crystal & symmetry & case & functional & energy relative to the unstrained structure [meV per atom] & mean in-plane stress (negative in compression) [GPa] \\
\hline
corundum-type In2O3 & R-3c & +1.5% biaxial strain in the (11-20) plane & PET-OMAD-S+D3(BJ) (machine-learned potential) & 4.005 & 3.326 \\